{"formula": "anatase titanium dioxide", "case": "Li_i, chemical potentials referenced to the elemental phases", "xc": "HSE06", "remark": "a lower state may be missing; not checked against measurements", "formation energy (EF = Eg/2) [eV]": -3.51, "preferred defect charge q with the electron chemical potential at mid-gap [e]": 1, "defect formation energy at the valence band maximum (q = +1) [eV]": -5.35}
{"formula": "amorphous multicomponent oxide with In, Ga and Zn cations in a mole ratio of 2:3:1", "case": "O atom (bonded to 1 In, 1 Ga and 2 Zn; 3.52 Å from the defect) at interstitial H (charge +1; as a hydroxyl; nearest metals Ga at 2.4 Å, Ga at 2.5 Å, Ga at 2.8 Å, Ga at 2.8 Å and In at 3.2 Å)", "xc": "HSE06 on r²SCAN geometries", "remark": "such values missed their lab check; a learned potential made the glass", "NQCC C_Q for ¹⁷O [MHz]": 3.29}